Simulation summary

boron nitride (BN), struck N lattice atom, hexagonal BN structure, atom with 3 B neighbours, 192 atoms at 0 K, lattice from r2SCAN+rVV10, recoil direction [1 -0.27 -0.73 -0.74] (64° from a bond), passing 0.7 Å from the B atom 4.0 Å along the path, one run with a 29.7 eV recoil | RPBE on r2SCAN geometries (remark: not checked against measurements) | highest potential energy of any trajectory frame, referenced to the ideal crystal: 21.12 eV
disilicon dinitride oxide (Si₂N₂O), struck Si lattice atom, sinoite structure, axes c < b < a, bonded to 3 N and 1 O, 200-atom cell at 0 K, recoil about 3° off the reverse of one of its bond directions (away from that neighbour), 68° from pointing at a bonded neighbour, 81° from c, passing 1.6 Å from the N atom 0.7 Å ahead, single trajectory at 42.8 eV | r2SCAN molecular dynamics | potential energy increase ΔU with respect to the ideal lattice after 36.58 fs: 29.86 eV | potential energy increase ΔU with respect to the ideal lattice after 55.71 fs: 32.06 eV | potential energy increase ΔU with respect to the ideal lattice after 83.59 fs: 33.64 eV | potential energy increase ΔU with respect to the ideal lattice after 123.72 fs: 29.74 eV | potential energy increase ΔU with respect to the ideal lattice after 184.6 fs: 28.97 eV | potential energy increase ΔU with respect to the ideal lattice after 275.27 fs: 27.35 eV
ordered In₀.₅Ga₀.₅As, struck In lattice atom, CuAu-ordered ZB, knock-on atom with 4 As neighbours, 144-atom box at 0 K, recoil direction [-0.48 -0.73 1], 14° off the nearest bond, undeflected path passing 0.6 Å from the As atom 2.5 Å ahead, single 10.9 eV recoil run | r2SCAN molecular dynamics | potential energy increase ΔU with respect to the ideal lattice after 76.12 fs: 6.34 eV | potential energy increase ΔU with respect to the ideal lattice after 113.61 fs: 8.60 eV | potential energy increase ΔU with respect to the ideal lattice after 166.11 fs: 9.12 eV | potential energy increase ΔU with respect to the ideal lattice after 248.61 fs: 8.83 eV | potential energy increase ΔU with respect to the ideal lattice after 376.11 fs: 7.94 eV | potential energy increase ΔU with respect to the ideal lattice after 556.11 fs: 7.80 eV
aluminium fluoride (AlF₃), struck F lattice atom, α-AlF₃ structure, PKA bonded to 2 Al, 176-atom cell, T = 0 K, PKA direction [-0.58 -0.37 0.94 1], 82° off the closest bond direction, path passing 0.9 Å from the F atom 2.8 Å downstream, one run with E_PKA = 18.8 eV | r2SCAN molecular dynamics | potential energy increase ΔU with respect to the ideal lattice after 3.26 fs: 0.63 eV | potential energy increase ΔU with respect to the ideal lattice after 4.07 fs: 0.98 eV | potential energy increase ΔU with respect to the ideal lattice after 6.54 fs: 2.52 eV | potential energy increase ΔU with respect to the ideal lattice after 9.08 fs: 4.83 eV | potential energy increase ΔU with respect to the ideal lattice after 13.71 fs: 9.67 eV | potential energy increase ΔU with respect to the ideal lattice after 21.17 fs: 7.65 eV
tungsten disulphide (WS₂), struck W lattice atom, 2H, PKA with 6 S neighbours, 150 atoms, T = 0 K, r2SCAN+rVV10 lattice, ≈3° from one bond vector, heading into that neighbour, 3° from the closest bond vector, θc = 130°, passing 0.1 Å from the S atom 2.4 Å ahead, one run with E_PKA = 27.1 eV | RPBE on r2SCAN geometries (remark: not checked against measurements) | highest potential energy of any trajectory frame, referenced to the ideal crystal: 20.91 eV
HfO2, recoiling Hf atom, monoclinic baddeleyite structure, axes a < b < c, β = 99°, bonded to 7 O, 192-atom cell at 0 K, kicked along [-0.66 0.46 -1], 10° from pointing at a bonded neighbour, on a line that passes 0.4 Å from the O atom 2.2 Å ahead, one trajectory after a recoil of 61.6 eV | r2SCAN molecular dynamics | potential energy increase ΔU with respect to the ideal lattice after 93.93 fs: 37.55 eV | potential energy increase ΔU with respect to the ideal lattice after 138.92 fs: 44.06 eV | potential energy increase ΔU with respect to the ideal lattice after 207.36 fs: 35.67 eV | potential energy increase ΔU with respect to the ideal lattice after 309.34 fs: 34.47 eV | potential energy increase ΔU with respect to the ideal lattice after 463.69 fs: 28.44 eV | potential energy increase ΔU with respect to the ideal lattice after 694.69 fs: 22.81 eV
cubic aluminum antimonide (AlSb) (F4̄3m), struck Sb lattice atom, single 13.1 eV recoil event, 4 Al nearest neighbours, 144-atom supercell at 0 K, initial velocity ~3° from [100] and 52° from the vector to one of those neighbours, aimed to miss the Al atom 4.7 Å ahead by 2.0 Å | r2SCAN molecular dynamics | potential energy increase ΔU with respect to the ideal lattice after 76.56 fs: 7.60 eV | potential energy increase ΔU with respect to the ideal lattice after 114.23 fs: 9.36 eV | potential energy increase ΔU with respect to the ideal lattice after 172.66 fs: 10.51 eV | potential energy increase ΔU with respect to the ideal lattice after 255.45 fs: 10.00 eV | potential energy increase ΔU with respect to the ideal lattice after 382.06 fs: 10.54 eV | potential energy increase ΔU with respect to the ideal lattice after 576.85 fs: 10.00 eV
InGaZnO4, recoiling O atom, layered, Ga/Zn-ordered structure, axes b < a < c, bonded to 2 Ga and 2 Zn, 182-atom cell at 0 K, kicked about 3° off the line of one of its bonds, towards that neighbour, 3° from pointing at a bonded neighbour, 82° from the c axis, on a line that passes 0.1 Å from the Ga atom 1.9 Å ahead, one trajectory after a recoil of 35.7 eV | r2SCAN molecular dynamics (remark: may be off, as a trajectory didn't conserve energy well) | potential energy increase ΔU with respect to the ideal lattice after 312.73 fs: 15.34 eV | potential energy increase ΔU with respect to the ideal lattice after 470.23 fs: 13.90 eV | potential energy increase ΔU with respect to the ideal lattice after 702.72 fs: 10.73 eV